According to r2SCAN, Ni2SbAs (Pbcm) has a spectral width of the indefinite-permittivity range of 0.00 eV and an average interband ε₂ between 800 and 2500 nm of 35.
At the r2SCAN level, Mg6In2Sn (P4_2/mnm, #136) shows a spectral width of the indefinite-permittivity range of 0.00 eV and an average interband ε₂ between 800 and 2500 nm of 69.
According to r2SCAN, BaLaMg2 (P4/mmm, #123) has a spectral width of the indefinite-permittivity range of 0.00 eV and an average interband ε₂ between 800 and 2500 nm of 30.
According to r2SCAN+rVV10, La4ZnSe2S (P2/m) has a spectral width of the indefinite-permittivity range of 0.00 eV and an average interband ε₂ between 800 and 2500 nm of 26.
According to r2SCAN, Mg8Zn2Ga3 (Cmmm, #65) has a spectral width of the indefinite-permittivity range of 0.00 eV and an average interband ε₂ between 800 and 2500 nm of 53.
According to r2SCAN, YMnIr (Imma, #74) has a spectral width of the indefinite-permittivity range of 0.00 eV and an average interband ε₂ between 800 and 2500 nm of 34.
At the r2SCAN level, Tb3Ni7B2 (P6_3/mmc, #194) shows a spectral width of the indefinite-permittivity range of 0.00 eV and an average interband ε₂ between 800 and 2500 nm of 46.
According to r2SCAN+rVV10, Au2Sb3 (R-3m) has a spectral width of the indefinite-permittivity range of 0.00 eV and an average interband ε₂ between 800 and 2500 nm of 67.
At the r2SCAN level, BaCu4SnP2 (P4/mmm) shows a spectral width of the indefinite-permittivity range of 0.00 eV and an average interband ε₂ between 800 and 2500 nm of 18.
According to r2SCAN, La5Ni2Si (I4/mcm) has a spectral width of the indefinite-permittivity range of 0.00 eV and an average interband ε₂ between 800 and 2500 nm of 50.
At the r2SCAN level, CsCu4Se3 (P4/mmm) shows a spectral width of the indefinite-permittivity range of 0.07 eV and an average interband ε₂ between 800 and 2500 nm of 2.4.
According to r2SCAN, La2Ir5Ge3 (Ibam, #72) has a spectral width of the indefinite-permittivity range of 0.00 eV and an average interband ε₂ between 800 and 2500 nm of 41.
At the r2SCAN level, Zr3NiC (Cmcm, #63) shows a spectral width of the indefinite-permittivity range of 0.00 eV and an average interband ε₂ between 800 and 2500 nm of 38.
According to r2SCAN+rVV10, Cs3Ag2CdCl9 (P-3m1) has a spectral width of the indefinite-permittivity range of 0.00 eV and an average interband ε₂ between 800 and 2500 nm of 6.7.
According to r2SCAN, CaRhGe3 (Cmmm, #65) has a spectral width of the indefinite-permittivity range of 0.00 eV and an average interband ε₂ between 800 and 2500 nm of 29.
At the r2SCAN level, MgRhSn3 (C2/m) shows a spectral width of the indefinite-permittivity range of 0.00 eV and an average interband ε₂ between 800 and 2500 nm of 45.
According to r2SCAN, Ba3SrZn4 (P4/mmm) has a spectral width of the indefinite-permittivity range of 0.00 eV and an average interband ε₂ between 800 and 2500 nm of 25.
At the r2SCAN level, Mg3RhPd2In3 (P-62m, #189) shows a spectral width of the indefinite-permittivity range of 0.00 eV and an average interband ε₂ between 800 and 2500 nm of 36.
According to r2SCAN, Hf5S8 (R-3m, #166) has a spectral width of the indefinite-permittivity range of 0.00 eV and an average interband ε₂ between 800 and 2500 nm of 9.8.
According to r2SCAN, MgNi6As4 (P-6m2, #187) has a spectral width of the indefinite-permittivity range of 0.00 eV and an average interband ε₂ between 800 and 2500 nm of 44.
At the r2SCAN level, YZn3 (Pnma) shows a spectral width of the indefinite-permittivity range of 0.00 eV and an average interband ε₂ between 800 and 2500 nm of 38.
According to r2SCAN, Y2Au4Ga5 (Fmmm, #69) has a spectral width of the indefinite-permittivity range of 0.00 eV and an average interband ε₂ between 800 and 2500 nm of 43.
At the r2SCAN level, Ba2Cu2In (Cmmm, #65) shows a spectral width of the indefinite-permittivity range of 0.00 eV and an average interband ε₂ between 800 and 2500 nm of 28.
According to r2SCAN, CuTi4N2S (P-6m2, #187) has a spectral width of the indefinite-permittivity range of 0.00 eV and an average interband ε₂ between 800 and 2500 nm of 47.